{"compound": "rhombohedral Mn₃Ga₄", "space_group": "R3̄m, rhombohedral", "method": "HISS", "density of states within about 0.2 eV of the Fermi energy [states/eV per atom]": 0.197, "spin polarisation in the vicinity of the Fermi level [%]": 13.45, "largest single-site spin moment (m_max) [μ_B]": 3.878}
{"compound": "TaRh6Pt5", "space_group": "Cmmm", "system": "(010) surface, 5.8 Å film", "method": "DFT-r2SCAN", "density of states within about 0.2 eV of the Fermi energy [states/eV per atom]": 1.387}
{"compound": "TaW", "space_group": "Fd-3m", "method": "HISS", "density of states within about 0.2 eV of the Fermi energy [states/eV per atom]": 0.615, "average band velocity magnitude at EF [10⁵ m/s]": 7.542}
{"compound": "Sr₂Pd", "system": "(001)-oriented film, about 10 Å thick, with Ca for the outermost Sr", "method": "SOGGA", "density of states within about 0.2 eV of the Fermi energy [states/eV per atom]": 0.666}